Computed values

Q: What does DFT-r2SCAN give for rhombohedral Al3 Rh1 S6 (space group R-3)?
A: The calculated band gap Eg is 1.3 eV.

Q: What does DFT-HSE06 give for Cu3O2(SeO4) (space group Cmc21)?
A: The calculated band gap Eg is 0.0 eV.

Task: estimate the DFT-HSE06 result for orthorhombic sodium iodate (space group Pnma).
Answer: calculated band gap Eg 5.1 eV

Task: estimate the DFT-HSE06 result for KMgSbTe3 (space group P21/m).
Answer: calculated band gap Eg 1.5 eV